Compound  Symmetry  System  Method  Remark  Result
P63mc 4H-SiC with 6.25% Mn occupancy of the Si sublattice (3.0×10²¹ cm⁻³)  -  periodic array of neutral dopants, site beside 4 C (quasi-cubic), at the undoped r2SCAN lattice, site symmetry 3m, no spin-orbit coupling  TASK on r2SCAN geometries  not checked against measurements; another form is close in energy, and other methods may prefer it  computed mean energy of the third-lowest majority-spin impurity band in the gap (above the valence band edge) 1.94 eV; computed bottom of the third-lowest majority-spin impurity band in the gap (above the valence band edge) 1.67 eV; computed top of the third-lowest majority-spin impurity band in the gap (above the valence band edge) 2.22 eV; filling of the third-lowest majority-spin impurity band in the gap 0.0 %; share on Mn of the third-lowest majority-spin impurity band in the gap 41 %; share on Mn's neighbors of the third-lowest majority-spin impurity band in the gap 40 %
reaction of Al(CH3CH(CH2)CH3)2* with ZrF4* to Al(CH3CH(CH2)CH3)2F* + ZrF3* on the Al-terminated (110) face of D023 ZrAl3  -  -  r2SCAN+rVV10//rev-vdW-DF2  this method puts whole depositions too far uphill  reaction energy (each species adsorbed separately) 0.54 eV
A-type La2O3  -  Y replacing La next to N replacing O (YLa–NO), charge 0, spin 1/2, on the O site with 6 La at a mean 2.73 Å, about Cs symmetry, nucleus: La with 6 O at 2.36 to 2.72 Å and 1 N at 2.71 Å, 2.71 Å from the atom with the most spin, mean of 2 alike  PBEsol on HSE06 geometries  the isotropic part lacks core polarization  isotropic ¹³⁹La hyperfine coupling a 10.6 MHz; axial ¹³⁹La hyperfine coupling b (A∥ = a + 2b) 16.1 MHz
silylation channel of the gas-phase MoOF4 + SiHCl3 reaction leading to MoO(SiCl3)F3 + HF  -  -  transition-state theory with Eckart tunneling on CCSD(T)//ωB97X-D3(BJ) (ωB97X-V for some structures)  not checked against measurements; its basis overbinds saddles with such heavy atoms, so the barrier is probably too low  log10 of the rate constant in cm³ molecule⁻¹ s⁻¹ (100 °C, high-pressure limit) -41.9; log10 of the rate constant in cm³ molecule⁻¹ s⁻¹ (200 °C, high-pressure limit) -36.2; log10 of the rate constant in cm³ molecule⁻¹ s⁻¹ (300 °C, high-pressure limit) -32.4; log10 of the rate constant in cm³ molecule⁻¹ s⁻¹ (400 °C, high-pressure limit) -29.7
the reaction SiH2Cl2* → SiH2Cl* + Cl* on Ni/Si-terminated NiSi(111) precovered with 1.3 iPr-amd per nm²  -  1.54 nm² cell, iPr-amd: N,N'-diisopropylacetamidinate  RPBE//rev-vdW-DF2  -  reverse activation barrier from the separately adsorbed products 1.72 eV; energy of the transition state relative to the gas-phase reactant 1.23 eV
water-induced In–N bond scission in aqueous InF2(H2O)-NHIn(OH)2(H2O) (a molecular model of InN)  -  3 further explicit waters, in pure water, hydrolysis  ωB97M-V/SMD//B3LYP-D4  this method missed its lab check; includes the metal's uptake of water; the metal may hold too few waters; forms with a further bridge, which can be much lower, were left out  electronic energy of the reactant complex relative to the separated reactants -117.8 kJ/mol; electronic energy of the transition state relative to the separated reactants (In-N breaks and H transfer) -50.2 kJ/mol; electronic energy of the product complex relative to the separated reactants -118.1 kJ/mol
(101) surface of α-cristobalite SiO2 with 4.9 Q³ silanols/nm²  -  band of the skeletal bend at C bonded to three C and O (mixed with the skeletal bend at Hf bonded to two Cl and three O; rock of CH3 bonded to C; one mode per cell) at the reacting site after the step O-HfCl3* + tBuOH → O-HfCl2(OtBu)* + HCl (earlier: HfCl4 binds at O-H and loses Cl as HCl), 1.6 nm² cell  rev-vdW-DF2  such values missed their lab check in r2SCAN+rVV10; the product may have lower forms  harmonic wavenumber 466 cm-1
OH adsorbed on GaN(0001), with three F for every four top Ga atoms  -  coverage 0.95 per nm², intact  HSE06-D3//r2SCAN+rVV10  not checked against measurements; the program warned about an electronic state; a self-trapped state could be lower; the gap nearly closes, so it's sensitive to the cell and method; the slab has an unscreened polarization field; a bond of the surface opens  adsorption energy (negative if bound) -1.18 eV
Sc substituting for Al at the coincidence interface of Al3Sc(111) with N-terminated wurtzite AlN(000-1)  -  one antisite atom per 1.16 nm², matched at 4:13 surface cells, rotated by 13.9°, AlN strained by 3.2% and 3.2%  r²SCAN  this method missed its lab check; an idealized interface, with no sites tried inside the AlN; the conductor would break within itself first; the fracture surfaces are metastable; includes a transfer of charge that parted faces wouldn't have  Rice-Wang change in the work of separation per antisite atom (negative if embrittling) (antisite atom on the AlN fracture surface) -4.21 eV; change in the work of separation per area (antisite atom on the AlN fracture surface) -0.58 J/m²
TaN  No. 187  Hf diffusion via vacancies, on Ta's site, paired with a vacancy of Ta  RPBE on r2SCAN geometries  not checked against measurements  solute-vacancy binding energy (positive if they attract) 0.27 eV
the gas-phase dissociative electron attachment e⁻ + Co(CO)(NO)(py) → Co(NO)(py)⁻ (rearranged) + CO  -  py: pyridine  ωB97M-V//ωB97X-D3(BJ)  not checked against measurements; spin-contaminated  thermochemical threshold energy at 0 K 0.45 eV
an N vacancy near the interface of Si3N4 on GaN(1-100)  -  0.5 Å into the GaN from interface 2, at a site bonded to 3 Ga + 1 Si  r²SCAN  one site in one model; shallow levels aren't counted; includes a wider rearrangement of the stack  stable charge with the Fermi level at the VBM of GaN 3 e; stable charge with the Fermi level at the CBM of GaN -1 e
aqueous conversion of [Ag(C2H8N2)(OH)] (distorted T-shaped, singlet, ligand bound by 2 amine N) to [Ag(C2H8N2)(OH)] (linear, singlet, ligand bound by 1 amine N)  -  ligand, in any protonation state: ethylenediamine  LC-ωPBE-D3(BJ)/SMD//B3LYP-D4 with no outer waters  not checked against measurements  standard Gibbs energy change at 25 °C -3.3 kJ/mol
gaseous RuCp(CO)  -  name: carbonyl(cyclopentadienyl)ruthenium  binary-encounter-Bethe (BEB) theory on G0W0 levels//ωB97X-D3(BJ)  not checked against measurements  peak total electron-impact ionization cross section 22.6 Å²; electron energy at the peak of the ionization cross section 74 eV
the reaction SiH3CH3* → SiH2CH3* + H* on Si-terminated CoSi2(111) precovered with 5.4 Co per nm²  -  1.12 nm² cell  harmonic transition-state theory on optB88-vdW//rev-vdW-DF2  the same calculation in rev-vdW-DF2 missed its lab check on clean surfaces' barriers; the saddle has no imaginary mode on a rigid slab  log10 of the backward rate constant in s⁻¹ (300 °C, per site at unit coverages) 10.0; log10 of the reaction probability per collision from the gas (300 °C) 0.0
cubic BN  -  missing B atom next to Fe replacing B (VB–FeB), in the lowest form on its migration path  GGA-PBEsol  not checked against measurements  relaxation volume (charge -3, Fermi level at the valence band top) 9.6 Å³; relaxation volume (charge -3, Fermi level at the conduction band bottom) 8.3 Å³
F⁻-mediated oxidation of the Si-Si linkage of cluster Si(SiH3)3-SiH3 (silicon model) by H2O2 in H2O  -  3 further explicit waters, etchant at 1 mol/L, its parts already together, multistep oxidation  ωB97M-V/SMD//B3LYP-D4  this method missed its lab check  gas-phase electronic part of the Gibbs energy barrier at 25 °C -28.1 kJ/mol; continuum solvation part of the Gibbs energy barrier at 25 °C 72.1 kJ/mol; zero-point part of the Gibbs energy barrier at 25 °C -2.4 kJ/mol; thermal enthalpy part of the Gibbs energy barrier at 25 °C 5.9 kJ/mol; entropic (-TΔS) part of the Gibbs energy barrier at 25 °C 39.3 kJ/mol
interstitially incorporated H close to where an amorphous HfO2 film meets a single layer of WS2  -  0.4 Å into the monolayer WS2 from interface 2, bonded to 1 O at charge +1, bonded to 1 Hf at charge -1  HSE06+D3(BJ)  one site in one model  length of the H atom's shortest bond, to Hf (charge state -1) 1.933 Å; intrinsic atomic orbital (IAO) charge of the H atom (charge state -1) -0.37 e
4H-SiC  -  Zn replacing Si (ZnSi), on the hexagonal site of Si, net spin 1 μB at charge -1 and 0 μB at charge -2  HSE  such barriers missed their lab check, and real ones can be far lower  classical capture barrier from the configuration-coordinate curves (electron capture at charge -1) 1.08 eV; Marcus capture barrier (electron capture at charge -1) 1.56 eV; Marcus capture barrier (hole capture at charge -2) 0.52 eV
gas-phase dissociative ionization e⁻ + SiPhCl2 → SiCl2 + Ph⁺ + 2 e⁻  -  -  CCSD(T)//ωB97X-D3(BJ)  not checked against measurements  thermochemical threshold energy at 0 K 10.71 eV
hydrogen interstitial defect in amorphous In-Hf-Zn oxide of metal composition In:Hf:Zn = 3:1:2  -  -  HSE  a learned potential made the glass; not checked against measurements  standard deviation over sites of the lowest single-hop barrier (charge +1, the proton moves to another O) 0.24 eV
amorphous InGaZnO4 with 6.9 OH per nm²  -  band of the O-H stretch of weakly hydrogen-bonded OH bonded to In and Zn (one mode per cell) at the reacting site after the step O-H* + O-SiH2(NHtBu)* → (O)2SiH2* + tBuNH2 (earlier: SiH2(NHtBu)2 binds at O-H and loses NHtBu as tBuNH2), 1.2 nm² cell  r2SCAN+rVV10  not checked against measurements; one small patch, and a learned potential made the glass; the product may have lower forms  infrared intensity (per cell, field normal to the surface) 6.8 km/mol
reaction Ir(MeCp)(chd)* + H* → Ir(chd)* + MeCpH* on Ir(211) precovered with 5.5 H per nm²  -  1.82 nm² cell, MeCpH: 1-methylcyclopentadiene, chd: 1,3-cyclohexadiene  harmonic transition-state theory on optB88-vdW//rev-vdW-DF2  the same calculation in rev-vdW-DF2 missed its lab check on clean surfaces' barriers; an adsorbate's ring lies on the surface, and has nearly left its metal; the barrier may be too low, as DFT didn't follow the whole path; a lower path may have been missed; may be too fast, as any rise to the separated fragments isn't counted  log10 of the forward rate constant in s⁻¹ (200 °C, per site at unit coverages) 6.5; log10 of the forward rate constant in s⁻¹ (300 °C, per site at unit coverages) 7.7; log10 of the forward rate constant in s⁻¹ (400 °C, per site at unit coverages) 8.6
Cu  No. 225  random distribution of Pt on the Cu sublattice, 2.9 per 100 lattice sites  GGA-PBEsol  -  density of states at the Fermi level 0.30 states/(eV atom)